DFT results

## NiAl in Pm-3m, randomly placed P atoms on Al sites, 2.8 per 100 lattice sites, or 6% of the Al sites
PBEsol results
smallest nearest-neighbour separation between phosphorus atoms: 3.07 Å
minimum interatomic distance r_min for P-Al pairs: 2.79 Å
minimum interatomic distance r_min for P-Ni pairs: 2.28 Å
smallest nearest-neighbour separation between aluminum atoms: 2.75 Å
minimum interatomic distance r_min for Al-Ni pairs: 2.40 Å
smallest nearest-neighbour separation between nickel atoms: 2.55 Å